Calculated properties

At the r2SCAN meta-GGA level, Sc,Ta-codoped polar orthorhombic Hf0.5Zr0.5O2 (Pca2₁) with 12.5% Sc and 12.5% Ta on the cation sites (stress-free, single Hf12Zr12Sc4Ta4O64 special quasirandom structure, collective polarization reversal through the nonpolar tetragonal intermediate) (remark: the same calculation in r2SCAN+rVV10 missed its lab check; real films switch at far lower fields) shows an intrinsic coercive field from the path's steepest slope (forward) of 15.6 MV/cm and an intrinsic coercive field from the path's steepest slope (backward) of 22.1 MV/cm. According to DFT-LDA, layer-ordered wurtzite AlN with La on 8.33% of cation sites, filling one basal plane after the next adjacent one (stress-free Al44La4N48 supercell, coherent polarization reversal via the layered hexagonal structure) (remark: the same calculation in r2SCAN+rVV10 missed its lab check; real films switch at far lower fields) has an intrinsic coercive field from the path's steepest slope (forward) of 30.1 MV/cm and an intrinsic coercive field from the path's steepest slope (backward) of 30.0 MV/cm. According to DFT-LDA, (Mg, Ti)-codoped w-GaN with Mg on 8.33% and Ti on 8.33% of cation sites (zero stress, single Ga40Mg4Ti4N48 SQS, homogeneous polarization switching via the nonpolar h-BN-like phase) (remark: the same calculation in r2SCAN+rVV10 missed its lab check; real films switch at far lower fields) has an intrinsic coercive field from the path's steepest slope (forward) of 32.3 MV/cm and an intrinsic coercive field from the path's steepest slope (backward) of 31.0 MV/cm. According to DFT-LDA, polar orthorhombic (Pca21) HfO2 with Pb on 6.25% of the cation sites and compensating vacancies on 3.12% of the O sites (stress-free, single Hf30Pb2O62 special quasirandom structure, collective polarization reversal through the nonpolar tetragonal intermediate) (remark: the same calculation in r2SCAN+rVV10 missed its lab check; the tetragonal structure is distorted; real films switch at far lower fields) has an intrinsic coercive field from the path's steepest slope (forward) of 23.0 MV/cm and an intrinsic coercive field from the path's steepest slope (backward) of 13.9 MV/cm. At the DFT (PBEsol) level, polar orthorhombic (Pca21) Hf0.5Zr0.5O2 with Ga on 6.25% of the cation sites and compensating vacancies on 1.56% of the O sites (+1% biaxially strained (001) film, disorder represented by a single Hf15Zr15Ga2O63 SQS, concerted polarization flip via Pbcm as the oxygens pass between cations from one side of their plane to the other) (remark: the same calculation in r2SCAN+rVV10 missed its lab check; real films switch at far lower fields) shows an intrinsic coercive field from the path's steepest slope (forward) of 17.0 MV/cm and an intrinsic coercive field from the path's steepest slope (backward) of 15.3 MV/cm. At the r2SCAN meta-GGA level, Pca21-phase Hf0.5Zr0.5O2 doped with 6.25% La and 3.12% Ge (cation-site basis) and containing 1.56% compensating O vacancies (O-site basis) (zero stress, single Zr15Hf14La2GeO63 SQS, homogeneous polarization switching via Pbcm, O ions crossing the cation planes) (remark: the same calculation in r2SCAN+rVV10 missed its lab check; real films switch at far lower fields) shows an intrinsic coercive field from the path's steepest slope (forward) of 13.0 MV/cm and an intrinsic coercive field from the path's steepest slope (backward) of 16.9 MV/cm. According to DFT-LDA, wurtzite AlN with Lu on 8.33% of the cation sites (stress-free, one quasi-random Al44Lu4N48 cell, uniform polarization reversal through the layered hexagonal structure) (remark: the same calculation in r2SCAN+rVV10 missed its lab check; real films switch at far lower fields) has an intrinsic coercive field from the path's steepest slope (forward) of 24.1 MV/cm and an intrinsic coercive field from the path's steepest slope (backward) of 24.1 MV/cm. According to r2SCAN meta-GGA, vacancy-compensated ZrO2:Y (space group Pca21, 6.25 at.% Y on a cation basis, 1.56% of O sites empty, dopants filling neighboring cation planes ⊥ c in turn) (uniform P → −P switching, polar ↔ spacer layer conversion, unstressed Zr30Y2O63 cell) (remark: the same calculation in r2SCAN+rVV10 missed its lab check; real films switch at far lower fields) has an intrinsic coercive field from the path's steepest slope (forward) of 5.2 MV/cm and an intrinsic coercive field from the path's steepest slope (backward) of 5.7 MV/cm. At the DFT (PBEsol) level, polar orthorhombic (Pca21) HfO2 with Al on 6.25% of the cation sites and compensating vacancies on 1.56% of the O sites (Hf30Al2O63 SQS (one configuration), (111) film strained biaxially by -1%, collective polarization reversal, o-t-o path) (remark: the same calculation in r2SCAN+rVV10 missed its lab check; the tetragonal structure is distorted; real films switch at far lower fields) shows an intrinsic coercive field from the path's steepest slope (forward) of 7.9 MV/cm and an intrinsic coercive field from the path's steepest slope (backward) of 5.2 MV/cm. At the DFT-LDA level, polar orthorhombic (Pca21) Hf0.5Zr0.5O2 with Bi on 18.8% of the cation sites and compensating vacancies on 4.69% of the O sites (zero stress, single Hf13Zr13Bi6O61 SQS, homogeneous polarization switching via Pbcm, O ions crossing the cation planes) (remark: the same calculation in r2SCAN+rVV10 missed its lab check; real films switch at far lower fields) shows an intrinsic coercive field from the path's steepest slope (forward) of 18.2 MV/cm and an intrinsic coercive field from the path's steepest slope (backward) of 15.8 MV/cm. According to DFT-LDA, polar orthorhombic (Pca21) Hf0.5Zr0.5O2 with La on 6.25% of the cation sites and compensating vacancies on 1.56% of the O sites (Hf15Zr15La2O63 SQS (one configuration), (111) film strained biaxially by +2%, collective polarization reversal, o-t-o path) (remark: the same calculation in r2SCAN+rVV10 missed its lab check; the tetragonal structure is distorted; real films switch at far lower fields) has an intrinsic coercive field from the path's steepest slope (forward) of 7.5 MV/cm and an intrinsic coercive field from the path's steepest slope (backward) of 4.4 MV/cm. According to r2SCAN meta-GGA, polar orthorhombic (Pca21) HfO2 with Ca on 3.12% of the cation sites and compensating vacancies on 1.56% of the O sites ((001) film at 0% biaxial strain, one quasi-random Hf31CaO63 cell, uniform polarization reversal through the tetragonal structure) (remark: the same calculation in r2SCAN+rVV10 missed its lab check; real films switch at far lower fields) has an intrinsic coercive field from the path's steepest slope (forward) of 16.0 MV/cm and an intrinsic coercive field from the path's steepest slope (backward) of 12.7 MV/cm.